Formula & Space group & Functional & Mean nearest-neighbour (NN) distance of platinum for a coordination number of 11 [angstrom] \\
\hline
Mg₂Zr₂PdPt₃ & Imm2 & DFT (r2SCAN) & 2.834 \\